Simulation summary

Formula, Space group, System, Theory, WF [eV]
Zr4Fe3RuGe4, P-42m, (001) surface, r2SCAN meta-GGA, 3.01
(100) YPd surface, #198, -, r2SCAN meta-GGA, 3.33
(141) NaBa5GeBiO2 surface, #58, -, r2SCAN meta-GGA, 1.71
(010) CrB-type calcium monosilicide surface, -, -, r2SCAN meta-GGA, 1.90
Pd4Au2Hg2Sb, Cmmm, (010) surface, r2SCAN meta-GGA, 4.58
(01-12) Ca3Ag2Al7 surface, #166, -, r2SCAN meta-GGA, 3.59
(001) BaCuSi surface, #62, -, r2SCAN meta-GGA, 1.94
(001) CoPd2Pt2 surface, #10, -, r2SCAN meta-GGA, 4.86
Ti4Tc4Si7, I4/mmm, (211) surface, r2SCAN meta-GGA, 4.55
(201) TiMo2Au surface, #131, -, r2SCAN meta-GGA, 4.20
(105) MgTi4N5 surface, #71, -, r2SCAN meta-GGA, 2.83
(001) Sc5Te6Se2 surface, #12, -, DFT (PBEsol), 6.30
(116) Zn3In3As4Te2 surface, #115, -, r²SCAN+rVV10, 5.37
(110) TiW2N5 surface, #63, -, r2SCAN meta-GGA, 4.17
(110) V4SiSb2 surface, #140, -, r2SCAN meta-GGA, 5.02
(010) PdRuO4 surface, #65, -, r2SCAN meta-GGA, 6.54
CsKYSc8Zr5N16, P2/m, (001) surface, r2SCAN meta-GGA, 2.17
(110) Li8Mg surface, #139, -, r2SCAN meta-GGA, 3.27
Pd5CuAu3In, C2/m, (221) surface, r2SCAN meta-GGA, 5.01
(0001) NiCuGe surface, #194, non-spin-polarized, r2SCAN meta-GGA, 4.53
(110) Y4Sb3O surface, #129, -, r2SCAN meta-GGA, 3.18
(20-23) alpha-manganese arsenide surface, -, -, r2SCAN meta-GGA, 4.36
Sc3Ni7B2, P63/mmc, "(10-10) surface, no spin", DFT (PBEsol), 4.05
(001) NiCu4Ge surface, #11, non-spin-polarized, r2SCAN meta-GGA, 4.75
(010) Ti7Ga2Sn2B8 surface, #31, -, r2SCAN meta-GGA, 4.53
(331) NiPtBe2 surface, #225, non-spin-polarized, r2SCAN meta-GGA, 4.99
Ba2NbSi2, Ibam, (110) surface, r²SCAN+rVV10, 1.73
(101) Sc3WRu4 surface, #123, -, r2SCAN meta-GGA, 3.65
HfNiB2, Cmcm, "(131) surface, no spin", r2SCAN meta-GGA, 4.41
PtGe5As2, P-1, (011) surface, r²SCAN+rVV10, 4.86
AuIn2, Fm-3m, (100) surface, r2SCAN meta-GGA, 4.35
(111) ordered YGe0.5Si0.5 surface, #11, -, r2SCAN meta-GGA, 3.65